Simulation summary

| Formula | Symmetry | Case | Theory | Remark | Result |
|---|---|---|---|---|---|
| low-k organosilicate glass (SiCOH) with a 1:1 CH3:Si ratio (Si₂₂C₂₂O₃₃H₆₆ supercell) | - | one Kr atom, lowest-energy interstitial site of one cell, centre 2.41 Å from the nearest pristine host atom, shortest contact with the host Kr···H 2.82 Å | r²SCAN+rVV10 | not checked against measurements; the glass is a bond-switching model | E_sol (vs. free gas, < 0 if bound) -0.18 eV; ZPE correction to E_sol 0.01 eV |
| hydroxylated α-Al2O3(0001), with 15.3 bridging OH per nm² | - | C atom (in a molecule with no bond to the surface; bonded to 3 H and C; one of 2 alike) of intact adsorbed tricarbonyl(2,3-dimethylbutadiene)ruthenium, coverage 0.73 per nm² | r²SCAN ΔSCF on r²SCAN+rVV10 geometries | not checked against measurements | core-level C 1s binding-energy shift (relative to C bonded to 3 H and C in gaseous Ru(dmbd)(CO)3) -1.67 eV; initial-state part of the C 1s shift (relative to C bonded to 3 H and C in gaseous Ru(dmbd)(CO)3) -0.88 eV; final-state (screening) part of the C 1s shift (relative to C bonded to 3 H and C in gaseous Ru(dmbd)(CO)3) -0.79 eV |
| monoclinic HfO₂ | P2₁/c, monoclinic | W interstitial defect (Wᵢ), overall spin moment 1 μB when the defect charge is +3, 0 μB when it is +2 | HISS | the host also self-traps holes; from an extrapolated curve; such barriers missed their lab check, and real ones can be far lower | ΔE_b for hole capture, q = +2 (classical, from potential energy curves along the configuration coordinate) 2.29 eV |
| the reaction MoBr4(g) + 10/3 SiH3N(CH3)2(g) → MoSi2(s) + 4/3 SiBr3N(CH3)2(g) + 2 CH3NCH2(g) + 6 H2(g) | - | - | optB88-vdW//rev-vdW-DF2 | this method missed its lab check, putting depositions too far uphill | electronic reaction energy ΔE_r -0.80 eV; ΔG at 200 °C with each gas at 1 bar -3.78 eV; ΔG at 300 °C with each gas at 1 bar -4.29 eV; ΔG at 400 °C with each gas at 1 bar -4.82 eV |
| monoclinic ZrO₂ | P2₁/c, monoclinic | Si–H defect pair (Si_Zr–Hᵢ), charge 0, spin 1/2, about C1 symmetry, nucleus: Zr with 7 O at 2.04 to 2.27 Å, 3.37 Å from the atom with the most spin | DD-PBE0 on HSE06 geometries | this charge is never the stable one; the isotropic part lacks core polarization | ⁹¹Zr dipolar hyperfine term T (A∥ = a_iso + 2T) -1.13 MHz |
| gaseous AlMe2(CH2SiMe3) | - | name: dimethyl(trimethylsilylmethyl)aluminium | binary-encounter-Bethe (BEB) theory on G0W0 levels//ωB97X-D3(BJ) | this method missed its lab check | peak value of the total electron ionisation cross-section Q_ion 26.3 Å² |
| oxidation of the Si–H bond in SiH₃-H by ClO⁻ in water | - | stepwise oxidative pathway, 1 M etchant, 3 added explicit waters | PBE0-D3(BJ)/SMD//B3LYP-D4 | this method missed its lab check; only the oxidant's O transfer was searched, and its Cl transfer may be much faster | Gibbs free energy barrier at 25 °C (largest rise from the reactants or any preceding minimum) 75.2 kJ mol⁻¹; base-10 logarithm of the per-bond Eyring rate in s⁻¹ at 25 °C and an etchant concentration of 1 mol L⁻¹ -0.4 |
| wurtzite AlN | P63mc | Si on Al's site next to a vacancy of N, net spin 0 μB at charge +2 and 1 μB at charge +1 | HISS | the pair isn't bound at some charges; such values missed their lab check | Franck–Condon shift d_FC in charge state +2, from the geometry of charge state +1 0.97 eV; S_HR in charge state +2, from the geometry of charge state +1 23; effective harmonic phonon energy of the q = +2 potential energy curve in the +2/+1 configuration coordinate diagram 36 meV; Franck–Condon shift d_FC in charge state +1, from the geometry of charge state +2 1.02 eV; S_HR in charge state +1, from the geometry of charge state +2 22; effective harmonic phonon energy of the q = +1 potential energy curve in the +2/+1 configuration coordinate diagram 41 meV |
| gaseous Ir(EtCp)(C2H4)2 | - | name: (ethylcyclopentadienyl)bis(ethylene)iridium | binary-encounter-Bethe (BEB) theory on G0W0 levels//ωB97X-D3(BJ) | not checked against measurements | total electron ionization cross section at 8 eV 0.187 Å²; total electron ionization cross section at 10 eV 1.68 Å²; total electron ionization cross section at 12 eV 3.89 Å²; total electron ionization cross section at 15 eV 8.34 Å²; total electron ionization cross section at 20 eV 16.7 Å²; total electron ionization cross section at 30 eV 28.2 Å² |
| PdSi | Pnma, orthorhombic | free-standing 0.69 nm thick (010) film, 4-monolayer film, J ∥ [100], 300 K | r2SCAN meta-GGA | not checked against measurements | width-normalized ballistic conductance 5.10 G₀/nm; area-normalized ballistic conductance 0.573 ×10¹⁵ S/m²; ratio of ballistic conductance per cross-sectional area to that of the bulk 0.947; ratio of electrical conductivity to that of the bulk for a common constant relaxation time 0.684 |
| amorphous In-Ga-Zn oxide (In:Ga:Zn = 4:1:1) | - | In atom (neighbours O at 2.14, 2.14, 2.15, 2.19 and 2.22 Å; H at 2.06 Å; nearest metal In at 3.19 Å; 2.06 Å from the defect) at an O vacancy holding one H (charge +1; as H on metal; the missing O was bonded to 3 In; nearest metals In at 2.1 Å, In at 2.2 Å, In at 2.2 Å, In at 3.0 Å and In at 3.5 Å) | r²SCAN ΔSCF | not checked against measurements; a learned potential made the glass; without the cell's charged background, about 0.2 eV higher per unit of positive charge | In 3d core-level binding energy shift relative to the In average in the defect-free film 0.28 eV |
| ordered Hf₀.₅Zr₀.₅O₂ | Pc, monoclinic | C–Ga defect pair (C_O–Ga_Hf), polar orthorhombic phase, Hf and Zr in alternate (001) planes, charge +3, on the O site with 2 Zr at 2.04 to 2.16 Å and 1 Hf at 2.13 Å, atom: O with 1 C at 1.43 Å, 1 Zr at 2.14 Å and 1 Hf at 2.26 Å, 1.4 Å from the defect | PBEsol ΔSCF on r²SCAN geometries | such values missed their lab check | O 1s BE shift referenced to the same crystallographic site in the pristine host 1.68 eV; O 1s core-level binding energy shift relative to the average over O sites in the perfect crystal 1.90 eV |
| CO/η2-CuAl(001) (Al/Cu-terminated, b < c < a setting) | - | slab cell with a surface area of 1.23 nm² | optB88-vdW//rev-vdW-DF2 | not checked against measurements | average binding energy per adsorbate at 0.8 per nm², with negative meaning bound -0.80 eV; average binding energy per adsorbate at 4.1 per nm², with negative meaning bound -0.73 eV; average binding energy per adsorbate at 5.7 per nm², with negative meaning bound -0.71 eV; average binding energy per adsorbate at 8.1 per nm², with negative meaning bound -0.72 eV; average binding energy per adsorbate at 9.7 per nm², with negative meaning bound -0.74 eV; average binding energy per adsorbate at 12.2 per nm², with negative meaning bound -0.63 eV |
| β-phase Ga₂O₃(010) surface after hydroxylation, with areal densities of 5.8 nm⁻² for terminal OH and 5.8 nm⁻² for bridging OH | - | reaction O-H* + Ta(NMe2)5 → O-Ta(NMe2)4* + HNMe2 (first ligand exchange), in-plane supercell area 1.37 nm² | r²SCAN+rVV10 | other bonds change too | product-state bond length of the newly formed Ta–O bond 2.16 Å |
| near-interface Si dangling bond backed by three Si, HfSiO₄ on Si(001) | - | 0.5 Å into the Si from interface 2, the lower (001) face of Si against HfSiO4, total charge 0, reaction: Si• + HCl → Si-Cl + H | HISS | one path at one site in one model; a route with other bond changes is lower; the released atom ends up bonded, not free; not checked against measurements | transition-state energy, E_TS, with the bare neutral dangling bond and HCl in the gas phase as the energy zero 1.18 eV |
| bixbyite In2O3 | Ia-3 | Ag on In's site, on the In site with 6 O neighbours at a mean 2.19 Å, net spin 1 μB at charge +1 and 0 μB at charge 0, in a metastable form at charge +1 | HSE06 hybrid DFT | the host also self-traps holes; such barriers missed their lab check, and real ones can be far lower | activation barrier for capture of a hole at charge 0, Marcus model 0.00 eV |
| intermediate of the gas-phase ligand exchange Co(Me-amd)2 + BH3 → CoH(Me-amd) + BH2N(C(CH3)(NCH3))(CH3) | - | quartet, with both the old and the new bonds; Me-amd: N,N'-dimethylacetamidinate | ωB97X-D3(BJ) | - | cobalt–nitrogen distance for the bond that the reaction cleaves 2.00 Å; Co-N Mayer bond order (bond broken by the reaction) 0.55; boron–hydrogen distance for the bond that the reaction cleaves 1.27 Å; B-H Mayer bond order (bond broken by the reaction) 0.71; r(Co–H) for the bond made in the reaction 1.85 Å; MBO of the Co–H bond that forms in the reaction 0.28 |
| single interstitial K atom in a-ZnSnO₃ | - | E_F = (E_VBM + E_CBM)/2 | r²SCAN+rVV10 on r²SCAN geometries | not checked against measurements; a learned potential made the glass | preferred charge state 1 e |
| amorphous In-Ga mixed oxide with a molar In-to-Ga ratio of 3:1 | - | O atom (bonded to 3 In at 2.11 to 2.14 Å), quenched structure 5, no defects | LAK on r²SCAN geometries | such values missed their lab check; a learned potential made the glass | ¹⁷O quadrupole coupling C_Q (eQV_zz/h) 3.92 MHz |
| an O vacancy with added N near the interface of amorphous HfO2 on amorphous SiO2 | - | 2.7 Å into the amorphous HfO2 from interface 1 | HSE06 hybrid DFT | one site in one model; includes a wider rearrangement of the stack; this method missed its lab check | +3/+1 trap level above the valence band edge of amorphous HfO₂ 1.61 eV |
| homogeneous gas reaction in which GeH₃CH₂CH₃ and Zn(C₂H₅)₂ swap ligands to yield GeH₂(CH₂CH₃)₂ and ZnH(C₂H₅) | - | - | PBE0-D3(BJ)//ωB97X-D3(BJ) | not checked against measurements | H(TS) − H(separated reactants) at 298 K on the singlet (S = 0) surface 125.5 kJ mol⁻¹ |
| amorphous MgSiO3 | - | one N2 molecule, at one cell's bottleneck, in a ring of 2 Mg, 4 Si and 6 O atoms, centred 1.88 Å from the nearest atom of the undisturbed glass, closest contact N to O 2.25 Å | r²SCAN+rVV10 | a learned potential made the glass; a lower path may be missing | hop length d over the migration barrier 2.7 Å; maximum net host-atom displacement Δr_max for the jump 0.6 Å; migration energy E_m for that individual jump from its shallower side, computed with coarser settings 0.19 eV; ΔE‡ for that one hop from the deeper to the shallower site (coarser settings) 1.65 eV |
| non-crystalline In–Ga–Zn oxide with [In]:[Ga]:[Zn] = 4:2:3 | - | H on metal at interstitial H (charge -1) | HSE06 on r²SCAN geometries | such values missed their lab check, which had only other elements; a learned potential made the glass; some sites include a lasting rearrangement of the glass; most sites probably have a lower form | ²H quadrupole coupling e²qQ/h (C_Q), average magnitude over 24 sites 0.058 MHz; ²H nuclear quadrupole coupling constant C_Q (absolute value, minimum over 24 sites) 0.034 MHz; upper end of the range of ²H C_Q magnitudes at 24 sites 0.077 MHz; 1σ spread in the magnitude of C_Q(²H) across 24 sites 0.012 MHz; ⟨abs(C_Q)⟩ of ²H over 6 sites bonded to 1 In and 1 Zn 0.066 MHz |
| outward diffusion of C at the Ti(0001) surface | - | 1.9 C atoms/nm², from its most stable site 2.15 to 4.3 Å deep to that up to 2.15 Å deep | BEEF-vdW on rescaled rev-vdW-DF2 geometries | the same calculation in rev-vdW-DF2 missed its lab check; magnetic, but relaxed without spin; a whole plane shifted sideways, so it may depend on the slab's size | overall energy barrier without zero-point correction 1.69 eV |